Computed values

## RhNb (space group Cmmm)
DFT-LDA results
remark: doubtful: it includes the strain energy of another functional's geometry
formation energy from the elements: -0.4 eV atom⁻¹